{"compound": "Ga2PaBr6", "space_group": "R-3, rhombohedral", "method": "r2SCAN+rVV10", "mean Bader charge on gallium atoms [e]": 0.70, "mean Bader charge on protactinium atoms [e]": 2.30, "mean Bader charge on bromine atoms [e]": -0.62}
{"compound": "K2GeBr4", "space_group": "Fdd2, orthorhombic", "method": "r2SCAN+rVV10", "mean Bader charge on potassium atoms [e]": 0.85, "mean Bader charge on germanium atoms [e]": 0.98, "mean Bader charge on bromine atoms [e]": -0.67}
{"compound": "C8H18Cd2Cl4N2O6", "space_group": "P2_1/c, monoclinic", "method": "r2SCAN+rVV10", "mean Bader charge on nitrogen atoms [e]": -1.09, "mean Bader charge on hydrogen atoms [e]": 0.27, "mean Bader charge on cadmium atoms [e]": 1.28, "mean Bader charge on carbon atoms [e]": 0.63, "mean Bader charge on oxygen atoms [e]": -1.27, "mean Bader charge on chlorine atoms [e]": -0.67}
{"compound": "Ca2Au3In", "space_group": "Imm2, orthorhombic", "method": "DFT-r2SCAN", "mean Bader charge on calcium atoms [e]": 1.45, "mean Bader charge on gold atoms [e]": -0.98, "mean Bader charge on indium atoms [e]": 0.04}
{"compound": "ScGeSe", "space_group": "P4/nmm, tetragonal", "method": "DFT-r2SCAN", "mean Bader charge on scandium atoms [e]": 1.69, "mean Bader charge on germanium atoms [e]": -0.50, "mean Bader charge on selenium atoms [e]": -1.20}
{"compound": "Y8Si11", "space_group": "Imm2, orthorhombic", "method": "DFT-r2SCAN", "mean Bader charge on yttrium atoms [e]": 1.54, "mean Bader charge on silicon atoms [e]": -1.12}
{"compound": "Sc3BSb", "space_group": "Pm-3m", "method": "DFT-r2SCAN", "mean Bader charge on scandium atoms [e]": 1.48, "mean Bader charge on boron atoms [e]": -2.47, "mean Bader charge on antimony atoms [e]": -1.97}
{"compound": "NdBi2O4Cl", "space_group": "P4/mmm, tetragonal", "method": "DFT-r2SCAN", "mean Bader charge on neodymium atoms [e]": 2.25, "mean Bader charge on bismuth atoms [e]": 1.89, "mean Bader charge on oxygen atoms [e]": -1.31, "mean Bader charge on chlorine atoms [e]": -0.78}
{"compound": "La2CuAu3Ga4", "space_group": "P-4m2, tetragonal", "method": "DFT-r2SCAN", "mean Bader charge on lanthanum atoms [e]": 1.63, "mean Bader charge on copper atoms [e]": -0.31, "mean Bader charge on gold atoms [e]": -1.26, "mean Bader charge on gallium atoms [e]": 0.21}
{"compound": "BaPtZn2", "space_group": "Cmcm, orthorhombic", "method": "DFT-r2SCAN", "mean Bader charge on barium atoms [e]": 1.21, "mean Bader charge on platinum atoms [e]": -1.32, "mean Bader charge on zinc atoms [e]": 0.06}
{"compound": "PtCu14Au", "space_group": "Amm2, orthorhombic", "method": "DFT-r2SCAN", "mean Bader charge on platinum atoms [e]": -0.62, "mean Bader charge on copper atoms [e]": 0.08, "mean Bader charge on gold atoms [e]": -0.45}
{"compound": "La3SbPO", "space_group": "P2_1/m, monoclinic", "method": "r2SCAN+rVV10", "mean Bader charge on lanthanum atoms [e]": 1.67, "mean Bader charge on antimony atoms [e]": -1.80, "mean Bader charge on phosphorus atoms [e]": -1.84, "mean Bader charge on oxygen atoms [e]": -1.36}
{"compound": "ScNi4Sn", "space_group": "F-43m, cubic", "method": "DFT-r2SCAN", "mean Bader charge on scandium atoms [e]": 1.56, "mean Bader charge on nickel atoms [e]": -0.43, "mean Bader charge on tin atoms [e]": 0.16}
{"compound": "Ti10Ga3Sb3", "space_group": "P-62m, hexagonal", "method": "DFT-r2SCAN", "mean Bader charge on titanium atoms [e]": 1.02, "mean Bader charge on gallium atoms [e]": -1.61, "mean Bader charge on antimony atoms [e]": -1.79}
{"compound": "Tl3PbIn3I8", "space_group": "R-3m, rhombohedral", "method": "r2SCAN+rVV10", "mean Bader charge on thallium atoms [e]": 0.58, "mean Bader charge on lead atoms [e]": 1.03, "mean Bader charge on indium atoms [e]": 0.64, "mean Bader charge on iodine atoms [e]": -0.58}
{"compound": "HfRh2Au", "space_group": "P4/mmm, tetragonal", "method": "DFT-r2SCAN", "mean Bader charge on hafnium atoms [e]": 1.84, "mean Bader charge on rhodium atoms [e]": -0.54, "mean Bader charge on gold atoms [e]": -0.75}